## La-Al-Sn compound La3Al2Sn2 [Immm, No. 71], (010) facet, 6.8 Å thick
r²SCAN results
surface energy: 1.2 J/m2

## TaPd [P4/nmm], Y substituting for Pd, 1 in 16
optB88-vdW results
density of states within about 0.4 eV of the Fermi level: 0.718 states/eV per atom